Relaxed structures from a DFT study of these cases:
- C on O's site with added H near the interface of amorphous HfO2 on amorphous InGaZnO4
- C on O's site near the interface of amorphous HfO2 on amorphous InGaZnO4

They can include metastable forms and reference structures, such as a clean host or a free molecule. Learned potentials proposed many of the starting structures, and made any amorphous part.

A periodic cell (CGa20HHf40In20O159Zn20, charge +3), relaxed in r2SCAN:
261
Lattice="11 0 0 0 11 0 0 0 26.3517" pbc="T T T"
O 6.154 8.31 0.009
O 8.085 1.178 0.064
In 1.735 9.3 0.193
O 4.432 5.688 0.484
Ga 0.862 4.325 0.6
O 3.496 8.3 0.606
O 4.398 0.338 0.834
In 9.819 2.039 0.946
O 10.38 5.666 0.93
Zn 5.237 2.108 1.158
O 0.148 8.154 1.195
In 2.26 1.169 1.43
In 5.098 9.528 1.436
Zn 6.927 7.288 1.544
O 7.254 9.986 1.533
O 7.24 5.332 1.728
O 1.827 5.461 1.735
O 0.752 2.753 1.844
Zn 7.491 0.813 1.931
In 9.508 9.477 1.903
O 1.694 10.319 2.067
O 3.597 2.485 2.248
In 3.674 6.772 2.153
Ga 9.017 5.418 2.285
Ga 0.592 6.738 2.371
O 8.702 7.532 2.357
O 9.483 0.536 2.548
O 6.646 2.358 2.502
Zn 3.128 4.265 2.55
O 9.271 3.53 2.657
O 5.393 7.866 2.746
Zn 6.276 4.169 3.093
O 1.974 7.686 3.134
O 4.649 5.046 3.52
O 10.444 5.877 3.593
H 4.424 9.969 3.564
In 0.168 3.723 3.734
Ga 1.478 9.389 3.651
O 10.542 9.278 3.888
C 5.157 10.752 3.922
O 4.72 0.882 4.011
Zn 2.929 2.156 4.111
Zn 8.223 2.501 4.086
O 1.329 1.015 4.306
O 2.114 4.051 4.305
O 7.676 5.922 4.509
In 10.305 0.395 4.624
In 9.134 7.532 4.553
In 5.769 7.138 4.727
Ga 6.86 10.341 4.892
O 3.661 6.838 5
O 7.334 8.61 4.956
O 6.747 3.306 5.063
O 8.206 0.658 5.165
O 10.13 2.69 5.203
O 2.411 9.616 5.221
In 3.641 4.798 5.632
O 3.549 2.266 5.928
Ga 7.255 4.83 5.954
Zn 5.408 2.15 6.097
Ga 3.035 8.108 6.129
In 2.03 0.613 6.288
O 5.645 5.633 6.343
O 6.036 0.101 6.409
O 9.868 7.509 6.495
O 0.027 10.664 6.497
O 4.809 8.49 6.722
Ga 10.569 3.109 6.99
Zn 0.276 8.771 6.976
Ga 7.724 0.966 7.135
O 1.788 7.559 7.339
O 0.065 4.822 7.412
O 8.349 4.867 7.417
O 3.216 4.678 7.637
Ga 4.926 10.122 7.554
O 0.903 1.934 7.669
O 6.475 2.267 7.722
Ga 9.714 6.115 7.654
O 9.163 2.155 7.761
Zn 5.569 6.979 7.768
O 3.162 10.644 7.754
O 8.503 10.549 8.023
Zn 1.687 5.746 8.162
In 10.389 0.422 8.488
O 7.249 7.25 8.687
O 0.567 9.569 8.898
In 7.768 3.478 8.973
O 5.807 10.44 9.094
Zn 1.983 2.349 9.187
Ga 4.159 4.582 9.307
O 4.536 6.48 9.309
O 10.297 6.721 9.349
In 7.59 9.178 9.28
Ga 2.365 9.995 9.339
Zn 5.475 1.442 9.453
O 3.897 2.715 9.527
O 6.079 4.477 10.047
O 3.673 8.926 10.015
O 2.389 5.462 10.143
Ga 10.89 8.385 10.175
O 2.109 0.511 10.276
O 7.162 1.963 10.299
O 10.063 0.962 10.442
O 9.087 3.985 10.53
In 6.348 6.588 10.582
Ga 3.184 7.177 10.606
O 9.255 9.063 10.647
Ga 9.644 5.713 10.789
O 1.314 2.802 10.964
O 1.426 7.962 11.097
O 6.493 8.76 11.095
Ga 4.952 9.869 11.12
O 5.032 0.705 11.298
In 8.284 0.637 11.381
Zn 0.631 0.623 11.585
In 3.358 1.858 11.573
O 8.194 6.436 11.632
Zn 6.698 3.298 11.74
Ga 1.702 4.449 11.666
O 10.999 5.245 11.925
O 4.563 6.762 11.929
O 3.504 3.936 12.111
In 9.857 3.221 12.409
O 0.25 9.938 12.54
In 8.561 8.445 12.594
O 4.242 9.432 12.78
O 7.92 2.165 12.887
Ga 4.462 5.224 12.903
Ga 1.056 8.332 12.989
O 7.989 10.489 13.029
O 10.757 1.555 13.203
O 6.184 4.519 13.165
O 2.614 0.997 13.307
O 2.013 6.678 13.433
O 10.385 7.492 13.374
Zn 5.501 8.222 13.462
O 1.183 3.917 13.586
Zn 7.766 5.776 13.722
O 7.198 7.597 13.863
O 9.382 4.58 13.976
Zn 10.281 10.703 13.954
Hf 0.209 5.719 14.12
Zn 3.28 10.32 14.143
Hf 1.42 2.12 14.449
Hf 7.404 0.945 14.606
O 4.247 5.483 14.731
O 1.849 8.844 14.729
O 5.64 2.231 15.041
Hf 2.989 7.108 15.252
O 4.703 8.193 15.303
Hf 5.674 4.207 15.379
O 8.955 10.846 15.365
O 0.662 0.29 15.497
O 8.423 2.334 15.7
O 7.337 5.194 15.702
O 6.076 10.811 15.718
O 2.874 2.59 15.835
O 1.636 5.64 15.809
O 0.09 2.766 15.926
O 10.181 5.998 15.906
O 3.333 10.71 16.052
Hf 9.187 4.238 16.173
Hf 9.989 1.126 16.534
Hf 4.519 1.234 16.496
Hf 5.843 9.012 16.735
Hf 1.312 9.719 16.689
O 7.517 8.011 16.907
O 2.404 7.829 17.125
O 10.809 8.239 17.113
O 5.382 4.255 17.318
Hf 0.597 6.388 17.411
Hf 1.762 3.319 17.463
O 10.89 4.318 17.63
O 10.481 10.58 17.805
O 5.089 7.38 17.886
O 5.865 1.45 18.012
O 8.311 4.575 17.961
Hf 6.752 6.077 18.081
Hf 9.044 8.717 18.103
O 3.475 2.24 18.244
O 9.333 1.96 18.265
O 2.251 10.221 18.349
O 2.13 5.109 18.525
O 5.096 9.898 18.493
O 7.963 10.368 18.535
O 1.033 1.965 18.688
Hf 3.553 8.463 18.959
Hf 5.224 3.189 19.102
O 8.135 7.135 19.155
Hf 9.814 3.764 19.261
O 10.606 6.091 19.304
Hf 9.666 0.404 19.588
Hf 2.568 0.809 19.643
Hf 6.311 0.218 19.688
O 5.845 5.268 19.665
O 1.68 7.733 19.68
O 9.975 8.869 19.977
O 6.826 2.457 20.161
O 4.565 1.23 20.348
Hf 1.409 5.718 20.329
O 0.491 0.139 20.595
O 8.651 4.74 20.564
O 4.283 7.57 20.632
O 2.984 9.883 20.617
O 9.649 2.193 20.721
O 4.158 3.795 20.744
O 0.439 3.994 20.684
O 8.114 0.145 20.892
Hf 9.274 6.665 20.85
Hf 0.822 9.083 21.001
O 2.291 1.926 21.382
O 6.001 9.867 21.4
Hf 4.722 5.67 21.509
Hf 7.577 3.435 21.709
O 0.176 6.975 21.744
Hf 0.377 2.205 21.76
O 7.881 7.757 21.815
O 2.578 5.879 21.957
Hf 4.153 2.305 22.244
Hf 4.212 9.163 22.182
O 6.541 5.118 22.259
Hf 7.934 9.709 22.284
O 2.088 8.635 22.613
O 10.067 9.497 22.575
O 4.117 0.195 22.808
O 6.186 2.329 22.936
O 8.974 5.641 22.871
O 5.088 7.321 23.057
O 8.775 2.776 23.234
O 4.193 4.243 23.173
O 0.531 0.793 23.374
O 0.435 3.385 23.426
Hf 1.536 6.888 23.377
Hf 7.247 6.662 23.512
O 8.446 0.026 24.028
O 7.203 8.753 24.021
O 3.259 2.118 24.233
Hf 9.708 4.379 24.235
Hf 10.416 10.4 24.323
O 4.027 9.24 24.479
Hf 7.334 2.046 24.632
O 0.116 5.983 24.632
O 2.956 6.265 24.707
Hf 4.08 0.237 24.78
Hf 1.177 2.071 24.853
O 5.875 5.785 24.857
O 0.572 8.626 24.891
O 6.057 0.354 25.062
Hf 4.009 4.297 25.115
Hf 4.577 7.36 25.203
O 8.462 6.568 25.255
O 8.125 3.787 25.395
Hf 7.399 9.936 25.628
O 2.244 0.287 25.794
O 5.553 3.068 25.831
O 10.704 3.36 25.847
O 10.858 0.78 25.898
Hf 10.168 7.258 25.859
O 2.28 3.578 25.997
O 9.318 9.305 26.032
Zn 6.733 4.79 26.291

A periodic cell (CGa20HHf40In20O159Zn20, charge +4, net moment 1 μB), relaxed in r2SCAN:
261
Lattice="11 0 0 0 11 0 0 0 26.3517" pbc="T T T"
O 6.192 8.306 0.032
O 7.941 1.073 0.063
In 1.809 9.264 0.182
O 5.105 0.119 0.417
O 4.422 5.664 0.47
Ga 0.851 4.447 0.611
O 3.537 8.261 0.653
In 9.573 2.292 0.823
O 10.371 5.681 0.944
Zn 5.127 1.96 1.092
O 0.149 8.111 1.167
In 1.621 1.183 1.372
Zn 6.957 7.276 1.528
In 5.128 9.441 1.546
O 7.208 5.311 1.718
O 7.348 9.905 1.685
O 0.596 2.953 1.895
O 1.85 5.469 1.852
In 9.557 9.543 1.875
Zn 7.46 0.771 1.985
O 1.354 10.281 1.969
O 3.389 2.105 2.126
In 3.669 6.68 2.212
Ga 8.99 5.499 2.307
O 8.73 7.491 2.339
Zn 3.06 3.99 2.41
Ga 0.626 6.808 2.422
O 9.469 0.67 2.513
O 6.433 2.221 2.583
O 9.136 3.603 2.708
O 5.431 7.725 2.77
Zn 6.225 4.126 2.97
O 1.99 7.811 3.135
O 4.074 10.282 3.254
O 4.518 4.838 3.413
O 10.476 5.921 3.629
Ga 1.445 9.527 3.673
In 0.103 3.848 3.769
O 10.451 9.306 3.875
Zn 2.833 1.969 4.005
Zn 8.125 2.498 4.04
O 1.343 0.654 4.227
C 4.778 10.516 4.234
O 2.113 3.842 4.322
O 7.709 5.987 4.533
In 9.136 7.618 4.542
In 10.215 0.413 4.586
In 5.833 7.215 4.764
Ga 6.735 10.413 4.842
O 3.692 6.808 4.901
O 7.331 8.714 4.935
O 8.11 0.708 5.127
O 6.7 3.328 5.088
H 4.212 10.768 5.139
O 10.207 2.619 5.181
O 2.091 9.404 5.439
In 3.671 4.783 5.484
O 3.628 1.793 5.706
Ga 7.27 4.859 5.932
Zn 5.384 2.197 6.148
Ga 3.015 7.961 6.128
In 1.956 0.487 6.306
O 5.649 5.661 6.298
O 6.051 0.072 6.472
O 9.918 7.498 6.473
O 10.903 10.685 6.489
O 4.78 8.466 6.69
Zn 0.38 8.746 6.855
Ga 10.597 3.029 6.966
Ga 7.703 0.946 7.115
O 0.1 4.745 7.357
O 8.365 4.865 7.403
O 1.826 7.402 7.386
O 3.314 4.521 7.523
Ga 9.784 6.071 7.588
Ga 4.907 10.088 7.564
O 0.928 1.874 7.673
O 9.149 2.133 7.737
O 6.446 2.252 7.755
Zn 5.543 6.951 7.757
O 3.16 10.624 7.795
Zn 1.754 5.583 8.099
O 8.451 10.553 8.062
In 10.359 0.359 8.476
O 7.202 7.236 8.686
O 0.589 9.516 8.835
In 7.795 3.457 8.953
O 5.769 10.395 9.14
Zn 1.993 2.244 9.202
Ga 4.198 4.508 9.255
O 4.523 6.413 9.289
O 10.282 6.65 9.317
In 7.619 9.132 9.284
Zn 5.496 1.426 9.45
Ga 2.355 9.941 9.354
O 3.915 2.647 9.533
O 6.092 4.444 10.011
O 3.674 8.866 10.011
O 2.392 5.383 10.084
Ga 10.906 8.301 10.084
O 2.142 0.445 10.324
O 7.155 1.935 10.306
O 10.083 0.939 10.42
O 9.044 3.949 10.57
In 6.351 6.545 10.571
Ga 3.165 7.109 10.555
O 9.296 9.015 10.61
Ga 9.639 5.676 10.778
O 1.352 2.748 10.968
Ga 4.994 9.832 10.99
O 1.427 7.93 11.062
O 6.507 8.715 11.11
O 5.051 0.668 11.317
In 8.32 0.641 11.394
Zn 0.631 0.595 11.587
In 3.366 1.849 11.6
Ga 1.709 4.413 11.643
O 8.202 6.427 11.622
Zn 6.75 3.323 11.734
O 0.011 5.216 11.899
O 4.556 6.796 11.925
O 3.525 3.945 12.086
In 9.873 3.22 12.448
In 8.627 8.443 12.582
O 0.238 9.925 12.555
O 4.384 9.586 12.773
O 7.937 2.168 12.889
Ga 4.464 5.238 12.899
Ga 1.058 8.324 12.967
O 8.036 10.479 13.029
O 6.195 4.55 13.132
O 10.782 1.545 13.198
O 2.652 0.994 13.335
O 2.032 6.691 13.426
O 10.407 7.469 13.36
Zn 5.561 8.262 13.39
O 1.205 3.91 13.572
Zn 7.779 5.786 13.712
O 7.229 7.62 13.847
O 9.402 4.593 13.977
Zn 10.3 10.706 13.985
Hf 0.237 5.711 14.121
Zn 3.28 10.315 14.169
Hf 1.437 2.122 14.466
Hf 7.429 0.967 14.622
O 4.26 5.5 14.723
O 1.889 8.871 14.694
O 5.662 2.256 15.043
Hf 3.005 7.123 15.247
O 4.74 8.224 15.194
Hf 5.691 4.231 15.384
O 8.976 10.877 15.389
O 0.684 0.31 15.512
O 8.438 2.361 15.71
O 7.357 5.216 15.672
O 6.095 10.838 15.711
O 2.887 2.607 15.838
O 1.654 5.661 15.803
O 0.104 2.794 15.92
O 10.202 6.023 15.891
O 3.38 10.704 16.074
Hf 9.199 4.268 16.178
Hf 4.532 1.265 16.503
Hf 10.009 1.162 16.564
Hf 5.84 9.046 16.715
Hf 1.324 9.741 16.711
O 7.525 8.089 16.91
O 2.414 7.87 17.102
O 10.815 8.276 17.115
O 5.396 4.28 17.314
Hf 0.601 6.419 17.412
Hf 1.776 3.357 17.468
O 10.897 4.354 17.624
O 5.066 7.407 17.814
O 10.495 10.619 17.834
O 5.862 1.469 18.015
O 8.317 4.641 17.951
Hf 6.774 6.118 18.101
Hf 9.058 8.78 18.123
O 3.482 2.281 18.249
O 9.352 2.02 18.28
O 2.262 10.265 18.354
O 2.133 5.155 18.52
O 5.138 9.907 18.504
O 7.994 10.437 18.572
O 1.041 1.995 18.675
Hf 3.563 8.508 18.97
Hf 5.229 3.223 19.107
O 8.131 7.201 19.161
Hf 9.829 3.836 19.276
O 10.615 6.136 19.3
Hf 9.669 0.472 19.62
Hf 6.328 0.259 19.717
Hf 2.57 0.857 19.661
O 5.856 5.314 19.661
O 1.696 7.78 19.67
O 9.998 8.891 19.997
O 6.847 2.503 20.134
Hf 1.422 5.775 20.333
O 4.572 1.278 20.352
O 8.658 4.828 20.548
O 0.494 0.191 20.623
O 4.305 7.617 20.63
O 2.99 9.922 20.612
O 9.646 2.268 20.75
O 0.455 4.044 20.674
O 4.178 3.844 20.751
O 8.13 0.2 20.931
Hf 9.289 6.759 20.867
Hf 0.843 9.128 21.01
O 2.286 1.996 21.381
O 6.005 9.937 21.44
Hf 4.729 5.721 21.533
Hf 7.576 3.525 21.677
O 0.204 7.035 21.739
Hf 0.38 2.282 21.784
O 7.898 7.862 21.829
O 2.592 5.937 21.957
Hf 4.212 9.217 22.203
Hf 4.154 2.357 22.254
O 6.566 5.205 22.251
Hf 7.914 9.798 22.367
O 2.1 8.687 22.623
O 10.092 9.557 22.633
O 4.034 0.236 22.79
O 6.191 2.433 22.878
O 9.014 5.743 22.851
O 5.138 7.372 23.075
O 4.201 4.3 23.178
O 8.73 2.949 23.26
O 0.526 0.886 23.447
O 0.453 3.484 23.424
Hf 1.554 6.938 23.395
Hf 7.275 6.734 23.516
O 8.558 0.157 24.059
O 7.331 8.788 24.111
O 3.286 2.185 24.262
Hf 9.682 4.495 24.3
Hf 10.441 10.448 24.352
O 6.167 0.315 24.542
Hf 7.337 2.018 24.549
O 4.054 9.252 24.484
O 0.137 6.054 24.661
O 2.977 6.315 24.702
Hf 4.144 0.246 24.778
Hf 1.238 2.201 24.844
O 5.919 5.788 24.864
O 0.579 8.665 24.912
Hf 4.049 4.313 25.139
Hf 4.61 7.37 25.235
O 8.51 6.365 25.258
O 8.275 3.607 25.643
Hf 7.299 10.059 25.726
O 5.57 3.027 25.815
O 10.781 3.464 25.804
O 2.383 0.287 25.896
Hf 10.146 7.31 25.873
O 9.283 9.35 26.033
O 10.979 0.958 26.098
O 2.314 3.656 26.08
Zn 6.809 4.755 26.25

A periodic cell (CGa20HHf40In20O159Zn20, charge +2, net moment 1 μB), relaxed in r2SCAN:
261
Lattice="11 0 0 0 11 0 0 0 26.3517" pbc="T T T"
O 7.836 1.151 0.04
O 5.99 8.454 0.094
In 1.816 9.394 0.159
O 5.089 0.078 0.413
Ga 0.766 4.479 0.59
O 3.439 8.148 0.64
Zn 5.193 2.003 0.889
In 9.565 2.18 0.897
O 10.269 5.854 0.959
O 4.246 5.102 1.159
O 0.128 8.357 1.178
O 7.232 5.635 1.598
Zn 6.96 7.632 1.59
O 7.348 9.933 1.631
O 1.681 5.577 1.77
In 4.801 9.536 1.757
In 1.859 1.165 1.937
O 0.657 2.89 1.865
In 9.448 9.608 1.901
O 3.598 2.244 2.035
Zn 7.31 0.82 2.068
O 6.654 2.707 2.061
O 2.372 10.161 2.095
Zn 5.795 4.498 2.184
In 3.448 6.764 2.337
Ga 8.892 5.594 2.446
Ga 0.462 6.882 2.364
O 9.378 0.71 2.511
Zn 3.019 4.079 2.452
O 8.714 7.621 2.477
O 9.212 3.704 2.619
O 5.334 7.65 2.765
O 1.803 7.751 3.275
O 5.664 0.78 3.411
Zn 7.739 3 3.659
O 10.425 5.97 3.652
Ga 1.465 9.554 3.679
Zn 4.457 2.266 3.8
In 0.126 3.861 3.75
O 4.812 4.193 3.835
O 10.494 9.36 3.84
C 5.279 10.555 3.804
O 1.24 0.581 3.988
O 2.09 4.116 4.201
H 4.296 10.545 4.298
O 7.795 5.731 4.438
In 10.178 0.466 4.608
In 9.218 7.587 4.622
In 5.887 6.929 4.679
O 3.747 6.625 4.755
Ga 6.802 10.082 4.99
O 7.34 8.373 5.15
O 10.381 2.591 5.19
O 8.208 0.297 5.265
O 2.446 9.52 5.26
O 7.03 2.939 5.378
O 3.689 2.004 5.579
In 3.63 4.582 5.556
Ga 7.326 4.66 5.93
Ga 3.087 7.913 5.922
In 2.107 0.584 6.075
Zn 5.412 2.001 6.316
O 5.731 5.519 6.306
O 0.111 10.645 6.44
O 5.978 10.973 6.428
O 9.954 7.488 6.545
O 4.781 8.333 6.672
Zn 0.438 8.732 6.897
Ga 7.791 0.88 7.049
Ga 10.683 3.023 6.961
O 1.867 7.382 7.173
O 0.121 4.749 7.397
O 8.383 4.824 7.44
Ga 4.874 9.968 7.535
O 1.039 1.866 7.602
O 3.294 4.488 7.577
Ga 9.775 6.044 7.639
O 9.24 2.087 7.712
Zn 5.626 6.87 7.718
O 3.171 10.657 7.714
O 6.522 2.081 7.843
Zn 1.78 5.625 8.075
O 8.524 10.52 8.087
In 10.457 0.335 8.413
O 7.255 7.201 8.7
O 0.63 9.456 8.847
In 7.854 3.366 8.965
O 5.765 10.28 9.094
Zn 2.057 2.227 9.164
Ga 4.233 4.474 9.272
O 4.561 6.369 9.26
In 7.611 9.123 9.284
Ga 2.406 9.953 9.275
O 10.311 6.644 9.35
Zn 5.559 1.294 9.488
O 3.967 2.622 9.533
O 6.141 4.396 10.03
O 3.669 8.83 9.972
O 2.401 5.376 10.084
Ga 10.924 8.301 10.137
O 2.176 0.422 10.288
O 10.151 0.868 10.383
O 7.229 1.889 10.352
O 9.124 3.909 10.558
In 6.366 6.516 10.557
Ga 3.188 7.086 10.555
O 9.301 8.994 10.647
Ga 9.668 5.647 10.787
O 1.373 2.712 10.941
O 1.433 7.872 11.104
O 6.528 8.693 11.125
Ga 4.957 9.77 11.088
O 5.068 0.605 11.313
In 8.403 0.582 11.387
Zn 0.681 0.571 11.569
In 3.413 1.796 11.568
Ga 1.719 4.372 11.618
O 8.21 6.358 11.635
Zn 6.743 3.247 11.739
O 0.034 5.192 11.922
O 4.569 6.693 11.883
O 3.517 3.888 12.101
In 9.878 3.196 12.454
In 8.575 8.381 12.576
O 0.318 9.923 12.587
O 4.225 9.348 12.759
O 7.96 2.116 12.918
Ga 4.472 5.177 12.892
Ga 1.075 8.293 12.985
O 8.14 10.451 13.061
O 10.789 1.515 13.192
O 6.192 4.467 13.161
O 2.676 0.978 13.33
O 10.409 7.444 13.365
O 2.031 6.656 13.477
Zn 5.509 8.175 13.459
O 1.206 3.877 13.581
Zn 7.774 5.732 13.693
O 7.206 7.555 13.857
O 9.407 4.564 13.993
Zn 10.254 10.676 13.95
Hf 0.244 5.681 14.126
Zn 3.299 10.27 14.134
Hf 1.444 2.082 14.446
Hf 7.449 0.953 14.64
O 4.264 5.476 14.719
O 1.854 8.816 14.762
O 5.672 2.238 15.074
Hf 2.997 7.086 15.285
O 4.71 8.176 15.315
Hf 5.687 4.215 15.397
O 8.987 10.874 15.426
O 0.681 0.3 15.53
O 8.451 2.351 15.727
O 7.357 5.181 15.674
O 6.092 10.812 15.722
O 2.892 2.594 15.826
O 0.12 2.802 15.922
O 1.663 5.595 15.867
O 10.211 6.004 15.905
O 3.362 10.685 16.046
Hf 9.187 4.263 16.196
Hf 4.509 1.24 16.489
Hf 10.029 1.165 16.581
Hf 1.303 9.71 16.691
Hf 5.819 9.033 16.751
O 7.5 8.044 16.938
O 10.79 8.256 17.143
O 2.389 7.825 17.154
O 5.387 4.32 17.344
Hf 1.75 3.366 17.432
Hf 0.584 6.402 17.443
O 10.866 4.338 17.663
O 5.065 7.401 17.92
O 10.445 10.597 17.853
O 5.82 1.479 18.017
O 8.299 4.647 17.98
Hf 6.731 6.115 18.146
Hf 9.023 8.764 18.134
O 3.443 2.296 18.24
O 9.315 2.014 18.284
O 2.242 10.248 18.338
O 5.075 9.923 18.514
O 1.009 1.952 18.591
O 2.092 5.142 18.573
O 7.933 10.407 18.577
Hf 3.523 8.493 18.976
Hf 5.174 3.228 19.109
O 8.088 7.203 19.21
Hf 9.79 3.829 19.31
O 10.578 6.126 19.342
Hf 9.619 0.463 19.617
Hf 2.512 0.861 19.619
Hf 6.271 0.265 19.709
O 5.857 5.292 19.74
O 1.652 7.775 19.711
O 9.951 8.852 20.017
O 6.809 2.535 20.114
O 4.517 1.308 20.344
Hf 1.365 5.758 20.378
O 0.446 0.168 20.617
O 8.638 4.843 20.601
O 2.933 9.939 20.616
O 9.663 2.228 20.724
O 4.097 3.881 20.75
O 0.408 4.032 20.734
O 4.241 7.617 20.656
O 8.062 0.21 20.921
Hf 9.246 6.791 20.904
Hf 0.784 9.119 21.029
O 2.215 1.993 21.336
O 5.925 9.965 21.425
Hf 4.64 5.746 21.547
Hf 7.435 3.606 21.667
Hf 0.331 2.227 21.837
O 0.151 7.036 21.792
O 7.836 7.896 21.882
O 2.526 5.95 22.022
Hf 4.054 2.377 22.243
Hf 4.126 9.299 22.194
O 6.449 5.274 22.355
Hf 7.838 9.867 22.405
O 2.041 8.69 22.633
O 9.977 9.569 22.639
O 3.978 0.287 22.796
O 6.09 2.461 22.812
O 8.912 5.791 22.914
O 8.661 2.935 23.133
O 5.025 7.453 23.1
O 4.113 4.322 23.199
O 0.502 0.863 23.487
O 0.369 3.432 23.48
Hf 7.189 6.841 23.519
Hf 1.509 6.96 23.461
O 8.45 0.195 24.026
O 7.091 8.871 24.113
O 3.137 2.189 24.211
Hf 9.689 4.426 24.189
Hf 10.318 10.474 24.397
O 6.058 0.374 24.529
Hf 7.23 2.083 24.511
O 3.836 9.395 24.514
O 0.032 6.082 24.656
Hf 4.062 0.393 24.806
O 2.95 6.389 24.836
O 0.548 8.704 24.927
Hf 1.155 2.119 25.006
Hf 3.998 4.357 25.137
O 5.661 5.871 25.091
Hf 4.537 7.61 25.177
O 8.345 6.637 25.289
O 8.146 3.751 25.41
O 5.451 2.947 25.567
Hf 7.149 10.14 25.785
O 10.62 3.449 25.886
O 2.172 3.78 25.923
Hf 10.089 7.394 25.884
O 2.314 0.478 26.039
O 10.799 0.826 26.031
O 9.16 9.359 25.979
Zn 7.133 5.168 26.109
